Simulation summary

formula, space group, case, theory, result
Al3In2P3Sb2, R3m, "(11-20) surface plane, thickness t = 8.3 Å", HLE16, electron affinity 4.44 eV
RbVBr3, P63/mmc, -, OFR2, calculated band gap 1.03 eV